Within r2SCAN, the (001) facet of Cd2GeAs4 [No. 62] (terminated by 2 As over 2 Cd) is found to have an outer atoms move out from slab middle (As) of 0.22 Å.
Within r2SCAN+U, the (10-11) facet of hexagonal delafossite AgFeO2 (terminated by half a layer of Fe over O) is found to have an outer atoms move out from slab middle (Fe) of -0.41 Å.
Within r2SCAN, the (100) facet of SrVHTeO6 [No. 14] (terminated by O over VO) is found to have an outer atoms move out from slab middle (O) of -0.06 Å.
The (10-12) facet of Ba2SrO3 [No. 164] (terminated by Ba2SrO3 over Ba2SrO3) was studied in r2SCAN, where its outer atoms move out from slab middle (O) equals -0.13 Å, its outer atoms move out from slab middle (Ba) equals 0.05 Å and its outer atoms move out from slab middle (Sr) equals -0.16 Å.
The (10-1) facet of Ge(SO3)2 [No. 14] (terminated by O over O) was studied in r2SCAN, where its outer atoms move out from slab middle (O) equals 0.01 Å.
The (100) facet of AgCuZrTe3 [No. 12] (terminated by Cu over Te) was studied in r2SCAN+rVV10, where its outer atoms move out from slab middle (Cu) equals -0.40 Å.
The (110) facet of body-centered tetragonal Pa (terminated by Pa over Pa) was studied in r2SCAN, where its outer atoms move out from slab middle (Pa) equals -0.05 Å.
The (011) facet of Fe5CoAl6 [No. 10] (terminated by half a layer of Co over Al) was studied in r2SCAN, where its outer atoms move out from slab middle (Co) equals -0.40 Å.
Within r2SCAN+rVV10, the (001) surface of SrAg2SnSe2S2 [C2] (ending in half a plane of Sr over Se, Ag and SnS) is found to have an outer atoms move out from slab middle (Sr) of -0.75 Å.
Within r2SCAN+U, the (101) surface of FeSnF4 [P-1] (ending in half a plane of Fe over F) is found to have an outer atoms move out from slab middle (Fe) of -1.05 Å.
The (110) facet of Sr2CaAg2 [No. 127] (terminated by half a layer of Ca over Sr) was studied in r2SCAN, where its outer atoms move out from slab middle (Ca) equals -0.05 Å.
Within r2SCAN+rVV10, the (001) facet of beta-K2SO4-type Cs2ZnCl4 (terminated by Cs over 2 Cl) is found to have an outer atoms move out from slab middle (Cs) of 0.05 Å.
Within r2SCAN, the (100) facet of Ho2ReB6 [No. 55] (terminated by B over half a layer of B and Ho) is found to have an outer atoms move out from slab middle (B) of -0.34 Å.
The (010) facet of CsTaB2O6 [No. 31] (terminated by O over Cs and Ta) was studied in r2SCAN, where its outer atoms move out from slab middle (O) equals -0.04 Å.
The (011) facet of Sr3In11 [No. 71] (terminated by half a layer of In over In and Sr) was studied in r2SCAN, where its outer atoms move out from slab middle (In) equals -0.21 Å.
The (010) facet of Fe3Si4 [No. 12] (terminated by Fe3Si4 over Fe3Si4) was studied in r2SCAN, where its outer atoms move out from slab middle (Si) equals -0.05 Å.
The (100) surface of ZnSO4 [Pnma] (ending in O over S and 3 O) was studied in r2SCAN, where its outer atoms move out from slab middle (O) equals -0.02 Å.
Within r2SCAN, the (110) facet of MgAl4O7 [No. 15] (terminated by O over Al) is found to have an outer atoms move out from slab middle (O) of 0.05 Å.
The (100) facet of CdBe4Te5 [No. 119] (terminated by CdBe4Te5 over CdBe4Te5) was studied in r2SCAN+rVV10, where its outer atoms move out from slab middle (Cd) equals -0.42 Å.
Within r2SCAN, the (100) facet of ScRhZn4 [No. 216] (terminated by half a layer of Rh over 2 Zn) is found to have an outer atoms move out from slab middle (Rh) of -0.50 Å.
Within r2SCAN, the (110) facet of Mn2Fe [No. 15] (terminated by Mn over Mn and Fe) is found to have an outer atoms move out from slab middle (Mn) of 0.01 Å.
Within r2SCAN+rVV10, the (010) facet of TeSO5 [No. 2] (terminated by half a layer of O over half a layer of O, half a layer of O and O) is found to have an outer atoms move out from slab middle (O) of -0.07 Å.
Within r2SCAN, the (001) surface of LaPdSn2 [Cmcm] (ending in LaPdSn2 over LaPdSn2) is found to have an outer atoms move out from slab middle (La) of -0.22 Å, an outer atoms move out from slab middle (Pd) of -0.17 Å and an outer atoms move out from slab middle (Sn) of 0.14 Å.
Within r2SCAN+rVV10, the (001) facet of BiSeBr [No. 62] (terminated by Br over Bi) is found to have an outer atoms move out from slab middle (Br) of 0.09 Å.